First-principles data

Task: estimate the RPBE on rescaled r2SCAN geometries result for a freestanding 1.14 nm thick membrane with (110) surface orientation, made of tetragonal WSi2 (tungsten disilicide) (No. 139) (5 atomic planes, ordered array of 5.6 O adatoms per nm² on the upper surface) (remark: not checked against measurements).
Answer: adsorption energy per O atom (against ½ O2, negative if bound, without zero-point energy) -2.82 eV